AgSnTeSe [R3m] by PET-OMat-S (machine-learned potential) -> formation energy from the elements -0.22 eV atom⁻¹
B2 TiZn, started as CsCl type by PBE -> formation energy from the elements -0.19 eV atom⁻¹
MgB2C2 [Pnnm] by r²SCAN -> formation energy from the elements -0.28 eV atom⁻¹
In4PAs3 [R3m] by TPSS (remark: doubtful: it includes the strain energy of another functional's geometry) -> formation energy from the elements -0.20 eV atom⁻¹